Simulation summary

| Compound | System | Functional | Remark | Relative energy of the parent bulk polymorph, referenced to bulk monoclinic P21/c [meV per cation] |
|---|---|---|---|---|
| free-standing HfO₂ slab (parent phase: tetragonal P42/nmc, orientation: (112), cation layers: 8) | reference cell for hkl: 3.6 × 3.6 × 5.2 Å, adsorbate loading per face: 1 HF per 36 Å² | LDA on r2SCAN+rVV10 geometries | not checked against measurements | 114.6 |